Simulation summary

crystal, space group, functional, result
SrPbCu2O2S2, P3m1, rVV10, formation energy -1.14 eV per atom
IrAgCu2, Pmm2, LDA, volume 13.2 Å³ per atom